Q: What does LDA on r2SCAN+rVV10 geometries give for a shorted metal-ferroelectric-metal structure of Pca2_1 ZrO2(111) with Ru(0001) as top and bottom electrodes (6 cation planes thick, hcp Ru strained to fit the film, abrupt single-domain model, polarization counted from cubic fluorite, with 1/2 O added for each outermost cation at its top interface, polarized away from the top interface) (remark: not checked against measurements; includes any change in the interface's reconstruction)?
A: The energy relative to the stoichiometric interface (O2 reference at 0 K, uncorrected) is -2.71 eV per O added.